Computed values

LDA gives GeBi2Ga2Te7 [No. 164] (on the lattice of GeBi2Sb2Te7) a density of states within about 0.4 eV of the Fermi level of 0.381 states/eV per atom.

LDA gives ordered Si3.5Ge1.5C2 [No. 160] (at 1 GPa) a density of states within about 0.4 eV of the Fermi level of 0.239 states/eV per atom.

r²SCAN+rVV10 predicts that Co2Pd3Si10 [I4/mmm] (on the lattice of Co2Ni3Si10) has a density of states within about 0.4 eV of the Fermi level of 0.148 states/eV per atom.

TPSS gives Hf3NbSe8 [No. 221] (at 4.5 GPa) (remark: doubtful: the average over energy may be far from the value at the Fermi level itself, and can even change the other way) a density of states within about 0.4 eV of the Fermi level of 0.591 states/eV per atom.

PW91 gives Hf4AgZnAl6 [C2/m] (+1.5% shear strain between [010] and [100]) a density of states within about 0.4 eV of the Fermi level of 0.563 states/eV per atom.

LDA gives Bi-2212 (Bi2Sr2CaCu2O8) [No. 139] (remark: doubtful) a density of states within about 0.4 eV of the Fermi level of 0.169 states/eV per atom.

r²SCAN predicts that TaVO4 [No. 31] has a density of states within about 0.4 eV of the Fermi level of 0.350 states/eV per atom, a spin polarisation near the Fermi level of 74.38 % and a largest spin moment on one atom of 1.435 μB.

TPSS gives LiTi2Te4 [No. 227] (remark: doubtful) a density of states within about 0.4 eV of the Fermi level of 0.558 states/eV per atom and a spin polarisation near the Fermi level of 64.22 %.

WC gives Hf5NbN6 [No. 164] (+1% biaxial strain in the (0001) plane) a density of states within about 0.4 eV of the Fermi level of 0.322 states/eV per atom.

GGA-PBE gives ZrWNi [No. 74] (spins ferromagnetic) a density of states within about 0.4 eV of the Fermi level of 1.217 states/eV per atom, a spin polarisation near the Fermi level of -0.53 % and a largest spin moment on one atom of 0.162 μB.

GGA-PBE gives ordered Hf0.4Zr0.6S2 [No. 139] a density of states within about 0.4 eV of the Fermi level of 0.206 states/eV per atom.

GGA-PBEsol predicts that Ti2NbAlC2 [No. 156] has a density of states within about 0.4 eV of the Fermi level of 0.335 states/eV per atom.